Computed values

formula	symmetry	system	method	result
CrRu2Zn(110) surface	P4/mmm, #123	8.1 Å thin film	DFT-r2SCAN	work function 4.85 eV
WIr8	I4/mmm, #139	-	DFT-PBEsol	bulk modulus 380 GPa